Simulation summary

TaNbC2 (P-6m2, #187), phosphorus substitutional on carbon, 25% P | r2SCAN | density of states within about 0.4 eV of the Fermi level: 0.429 states/eV per atom
Ag3Cd3Sn2 (Pmm2, #25), gallium substitutional on tin (12-fold site), 25% Ga | PBEsol | density of states within about 0.4 eV of the Fermi level: 0.326 states/eV per atom
PtSn4 (C2/c), neutral Sn vacancy, 30-atom cell | r2SCAN | density of states within about 0.4 eV of the Fermi level: 0.360 states/eV per atom
MoVS2Se2 (P3m1, #156) | PBE+D3(BJ) | density of states within about 0.4 eV of the Fermi level: 0.279 states/eV per atom | spin polarisation near the Fermi level: -21.65 % | largest spin moment on one atom: 0.785 μB
TaW3S7Se (P3m1, #156) | PBE+D3(BJ) | density of states within about 0.4 eV of the Fermi level: 0.190 states/eV per atom
cubic Laves phase LaIr2 | PW91 | density of states within about 0.4 eV of the Fermi level: 0.682 states/eV per atom
AgScBr4 (R-3m, #166) | rVV10 (remark: doubtful) | density of states within about 0.4 eV of the Fermi level: 0.891 states/eV per atom
ThCr2Si2-type BaRu2As2, silicon substitutional on arsenic, 3.85% Si | r2SCAN | density of states within about 0.4 eV of the Fermi level: 0.353 states/eV per atom